BH2OC(CH3)(CHC(CH3)(O)) adsorbed on the Mo (321) facet; rev-vdW-DF2; d_min(B–Mo), adsorbate B to surface Mo 2.35 Å; d_min(H–Mo), adsorbate H to surface Mo 1.89 Å; d_min(O–Mo), adsorbate O to surface Mo 1.96 Å; d_min(C–Mo), adsorbate C to surface Mo 2.22 Å; r_max(B–H), adsorbate-internal bonds 1.40 Å; B-O bond length of the adsorbed species 1.47 Å